First-principles data

According to optB88-vdW, a neutral Ir-on-Rh antisite in BaRhIrSn2 (P4/nmm) (30-atom cell) has a density of states within about 0.4 eV of the Fermi level of 0.660 states/eV per atom.